crystal; space group; functional; distance to the next valence band [eV]
Tl2NdTbSe4; P2/m; r2SCAN+rVV10; 0.87
potassium lanthanum palladium oxide KLaPdO3; #12; r2SCAN; 0.12